Simulation summary

compound  system  functional  remark  result
non-crystalline HfO2 bearing 6.7 OH nm⁻², then with Cl in place of OH at 5.0 nm⁻²  recoil ejection of Cl from the surface, Cl atom 2.01 Å below the topmost atom, with 3 Cl-Hf bonds to the surface, recoil along the outward surface normal, 1.19 nm² cell, 0 K  r2SCAN+rVV10 on r2SCAN geometries  not checked against measurements; a learned potential made the glass  frozen-geometry removal energy E_rem of neutral Cl 5.80 eV
Si(111), with one H on each top Si atom, then modified (H replaced by I: 2.6 per nm²)  recoil ejection of SiI from the surface, kick along the outward normal to the group SiI as a whole, which has 3 Si-Si bonds to the surface and whose Si lies 2.48 Å below the highest atom, 1.15 nm² cell at 0 K  HSE06 on r2SCAN geometries  the same calculation in r2SCAN missed its lab check on differences between elements' cohesive energies  energy cost of removing a neutral SiI group with both fragment and surface held rigid 6.44 eV